[HSE] HfTeH2 (Pmn2_1): shear modulus (Hill average) = 57.88 GPa, Young's modulus (Hill average) = 143.2 GPa, Poisson's ratio (Hill average) = 0.237, longitudinal speed of sound in a polycrystal = 4.243 km/s, transverse speed of sound in a polycrystal = 2.490 km/s, elastic Debye temperature = 343.4 K
[r2SCANh] MgZn4S3Te2 (I-4m2): computed band gap = 2.4 eV
[r²SCAN] YAu4CuGa2 (P4/mmm): volume = 18 Å³ per atom
[HSEsol] Ti2CoSi (F-43m), on the lattice of Ti2CoGa (remark: doubtful): largest spin moment on one atom = 1.727 μB
[HSE] LiAgAl2TeSe3 (Cm): formation energy = -0.9 eV per atom
[r2SCAN+D3(BJ)] BClBrI (P2_1/m): volume = 33 Å³ per atom
[rVV10] 1T-titanium(IV) selenide (remark: without LO-TO splitting): highest zone-center phonon frequency = 282 cm⁻¹
[GGA-PBEsol] Ag2HgSiSe4 (Pmn21): formation energy = -0.2 eV per atom
[r2SCAN+D3(BJ)] K2GeBr4 (C2/m): mean electronic relative permittivity = 3.727, long-wavelength refractive index (mean over directions) = 1.931
[PET-OMAD-S (machine-learned potential)] Ti3CoIr2Al6 (Cmmm), at 10 GPa (remark: without LO-TO splitting): highest zone-center phonon frequency = 386 cm⁻¹
[PBE0] FeAsTe (P2_1/c): computed band gap = 2.4 eV
[HSE] V2GaC (R-3m) (remark: without LO-TO splitting): highest zone-center phonon frequency = 727 cm⁻¹
[HSE] Zr4O2SbS (P-6m2): computed band gap = 0.0 eV
[GGA-PBEsol] Mg2Hg4Se3S3 (P1): hole mass (harmonic mean over directions) = 0.177 m_e, shear modulus (Hill average) = 14.95 GPa, Young's modulus (Hill average) = 41.03 GPa, highest zone-centre vibration of the computed cell = 347.2 cm⁻¹, energy of mixing from MgHg2S3 and MgHg2Se3 in the Cmc21 structure = -6.233 meV/atom, Poisson's ratio (Hill average) = 0.373
[r2SCAN+D3(BJ)] Na2ZrO3 (sodium metazirconate) (C2/c): static dielectric constant = 7
[GGA-PBEsol] Nb5Pt (Cmmm): elastic Debye temperature = 344.6 K